[DFT (LDA)] ScPdAg (I4mm), Co at the Pd position (Co_Pd), 1 in 9: density of states within about 0.4 eV of the Fermi level = 0.642 states/eV per atom, spin polarisation near the Fermi level = -13.30 %, net spin moment of the cell = 1.087 μB, largest spin moment on one atom = 1.093 μB
[TM] Ca₃MgMo₄O₁₆ (C2) (remark: doubtful: it includes the strain energy of another functional's geometry): energy of mixing from MgMoO4 and CaMoO4 in the P2/c structure = 41.40 meV/atom
[hybrid DFT (HSE06)] α-SrSiO3 (C2/c), Mn substituting for Si (site 2 of 2), 1 in 6: lattice constant a = 12.47 Å, lattice constant b = 7.246 Å, lattice constant c = 10.87 Å, mean distance from the doped site to its 4 nearest neighbours = 1.769 Å, change in volume per atom = 1.464 %
[N12] Co₂Pd₃Ni₃ (Cm), Cu at the Pd position (Cu_Pd) (next to 4 Co, 5 Ni and 3 Pd), 1 in 9 (remark: doubtful: it includes the strain energy of another functional's geometry): substitution energy = 0.02 eV
[DFT-PBEsol] LaPdAuGe₂, (100) slab, about 9 Å thick (on the ordered crystal's own axes), with Ag for the outermost Au: density of states within about 0.2 eV of the Fermi level = 0.617 states/eV per atom
[SevenNet-0 (machine-learned potential)] Hf₃Zr₂C₂N₃ (I4mm), (110) face, 9.1 Å film: surface energy = 1.32 J/m2
[DFT-PBEsol] In₃AlN₄ (Amm2), neutral vacant In site (Va_In) (site 2 of 2), 32-atom cell: net spin moment of the cell = 3 μB, largest spin moment on one atom = 0.541 μB
[DFT-PBEsol] FeGe₂ (I4/mcm), (100) face, 8.7 Å film: magnetic moment = 0.33 μB/atom